Formula  Space group  System  Method  Calculated energy gap [eV]
In2O5Si  Pnma  in the unit cell of Y2SiO5  DFT-HSE06  3.16
Gd2InLi2  P4/mbm  -  HSE12s  0.00